Calculated properties

PBEsol on r²SCAN+rVV10 geometries run on slab model of the monoclinic Hf0.5Zr0.5O2 (-111) surface (P21/c, free-standing, 6 cation layers), Hf and Zr in alternate planes, bare, doped with 1 La for Hf and 1 interstitial H per 44 Å² cell, dopants in the second cation layer (remark: not checked against measurements) finished: dopant formation energy with H2O and hexagonal La2O3 as sources and monoclinic HfO2 as sink = 0.715 eV per La, doping-induced change in the vacuum level difference (dopant-side surface minus opposite surface) = 0.54 eV
B3LYP-D4/C-PCM run on aqueous oxidation of the Si-Si bond of SiH(OSiH3)2-SiH3 (a cluster model of silicon's native oxide) by peracetic acid, 3 further explicit waters, etchant at 1 mol/L, multistep oxidation (remark: this method missed its lab check) finished: Gibbs free energy increase at 25 °C between the two points that define the ωB97M-V barrier = 72.2 kJ mol⁻¹